crystal; space group; system; method; remark; result
FePtCu; Imm2; (100)-oriented surface, 5.4-Å-thick slab; PBEsol+DMFT; -; "highest long-lived on-site d-electron moment in the paramagnetic (PM) phase 2.820 Bohr magnetons; largest instantaneous d-shell moment m_inst 2.944 Bohr magnetons"
Mg3Ir2RhSn3; P-62m; neutral rhodium antisite on the iridium site, 27 atoms per supercell; r²SCAN; -; "average outward movement of the atoms coordinating the defect site 0.006 Å; maximum host-atom displacement Δr_max 0.016 Å"
Zn2SeTe; Cm; -; HISS; -; electron effective mass 0.13 m_0
Pt2Co2SiGe; P4mm; Al substituting for Si, 1 in 4; r²SCAN; -; "average DOS within approximately ±0.4 eV of the Fermi level 0.509 states/eV per atom; spin polarization near the Fermi level -58.03 %; total spin moment m_s of the cell 7.765 Bohr magnetons; maximum local spin moment 1.472 Bohr magnetons"
InGa2P3; C2; (100)-oriented surface, 5.9-Å-thick slab; r2SCAN+D3(BJ)-ATM+SOC; -; theoretical bandgap 0.85 eV
Hf2Ta2S3Se5; Pm; sheet, 2 layers; rMS-RPBEl; -; average DOS within approximately ±0.2 eV of the Fermi level 0.381 states/eV per atom
BiIn2SbTe6; Pm; 2D slab, thickness of 2 layers; LDA; doubtful; vacuum work function 4.95 eV
CaPdCuGa; R3m; neutral calcium antisite on the palladium site, 32 atoms per supercell; r²SCAN; -; "average outward movement of the atoms coordinating the defect site 0.121 Å; maximum host-atom displacement Δr_max 0.441 Å"
La6NO5; C2/m; -; HISS; -; average DOS within approximately ±0.4 eV of the Fermi level 0.333 states/eV per atom
NaSrBi; -; (10-10) film, about 7 Å thick (on the ordered crystal's own axes); PBEsol+D3(BJ); -; E_vac − E_CBM 2.97 eV
Ga3S4; I41/amd; -; HSE; -; average DOS within approximately ±0.4 eV of the Fermi level 0.229 states/eV per atom
Nb4InGaC2; P-6m2; neutral niobium self-interstitial, 32-atom simulation cell, with respect to the elemental phases; MACE-MPA-0 (machine-learned potential); -; E_form 1.23 eV
Co3Al4; R-3m; (10-11) surface, 10.2 Å film; r²SCAN; -; "mean nearest-neighbour distance 2.379 Å; vertical distance between the film's topmost and bottommost nuclei 9.181 Å; min. internuclear distance 2.320 Å"
Sc2Hf2BiAs; Imma; -; r²SCAN; -; formation energy from the elements -0.68 eV atom⁻¹
FeNbGe2; P4/nmm; -; PET-OMat-S (machine-learned potential); without LO-TO splitting; highest Γ-point phonon frequency 251 cm⁻¹
MnFeAl; P4/nmm; (110)-oriented surface, 7.9-Å-thick slab; r²SCAN; doubtful: the cell isn't fully relaxed; net magnetic moment μ 1.99 μB/atom
Y2MnAsO8; I-4m2; (100)-oriented surface, 10.6-Å-thick slab; HSE; -; maximum local spin moment 1.609 Bohr magnetons
Ag6Sn5; C2/m; neutral Sn vacancy (4-fold site), 33-atom cell, Ag-rich; TM; doubtful: it includes the strain energy of another functional's geometry; E_form 1.26 eV
Al2PAs; Pca21; (100)-oriented surface, 10.2-Å-thick slab; LDA; -; E_vac − E_CBM 4.38 eV
Mg3S2Se; Cc; (010)-oriented surface, 6.1-Å-thick slab; r²SCAN; -; IP 6.16 eV
Ta5Rh4Pd; P4/mmm; -; PET-OMat-S (machine-learned potential); without LO-TO splitting; highest Γ-point phonon frequency 183 cm⁻¹
Zr5Sb3; P63/mcm; neutral antimony antisite on the zirconium site (5-fold site), 48 atoms per supercell; AM05; -; average DOS within approximately ±0.4 eV of the Fermi level 0.727 states/eV per atom
Ba2Zn2PSbO; P1; -; r²SCAN; -; mean atomic volume 23.9 Å^3/atom
VPt3Se5Te3; P3m1; -; r2SCAN+D3(BJ); -; "average DOS within approximately ±0.4 eV of the Fermi level 0.341 states/eV per atom; spin polarization near the Fermi level 49.94 %; maximum local spin moment 1.914 Bohr magnetons"